DFT results

rhombohedral Al4C3 (space group R-3m), +1.5% biaxial strain in the (11-20) plane / PBEsol / energy relative to the unstrained structure: 5.448 meV/atom / mean biaxial stress (tension positive): 5.146 GPa
kesterite-type copper zinc tin sulfide, biaxially strained by +2.4% in the (001) plane / r2SCAN / energy relative to the unstrained structure: 5.907 meV/atom / mean biaxial stress (tension positive): 1.947 GPa
tetradymite-type Bi2Se2Te, (0001) biaxial strain, ε∥ = +1.5%, ε⊥ = 0 / GFN1-xTB (tight binding) / energy relative to the unstrained structure: 3.537 meV/atom / mean biaxial stress (tension positive): 1.308 GPa
trigonal AgSnGaF6 (space group P312), biaxially strained by -2% in the (11-20) plane / SevenNet-0 (machine-learned potential) / energy relative to the unstrained structure: 0.238 meV/atom / mean biaxial stress (tension positive): -0.215 GPa